First-principles data

| Compound | Space group | Method | Longitudinal speed of sound [km/s] | Transverse speed of sound [km/s] | Debye temperature [K] | experiment |
|---|---|---|---|---|---|---|
| Ba2YCu3O7 | Pmmm | PBE+D3 | 5.58 | 3.03 | 422 | longitudinal speed of sound = 4.2 km/s (ceramic, 300 K), transverse speed of sound = 2.6 km/s (ceramic, 300 K), Debye temperature = 410 K (calorimetric, C/T vs T^2 fit, T^2 = 25-81 K^2, Schottky part omitted, low-temperature specific heat) |
| vulcanite CuTe | Pmmn | optB88-vdW | 2.62 | 1.46 | 164 | - |